Task: estimate the DFT-PBEsol result for the (100) facet of matlockite-type terbium oxychloride (3.9 Å thick).
Answer: VBM depth below vacuum 4.64 eV

Q: What does DFT-PBEsol give for CaSnZn2O4 (Pmm2)?
A: The ΔE_f is -1.70 eV per atom.

Q: What does rev-vdW-DF2 give for a P substitutional on C (next to 3 Ta and 3 Ti) in TaTi2C3 (P-3m1) (1 out of 12) (remark: doubtful: it includes the strain energy of another functional's geometry)?
A: The substitutional energy is 1.58 eV.

Q: What does HISS give for HfTi4W (Cmmm)?
A: The calculated band gap is 0.00 eV.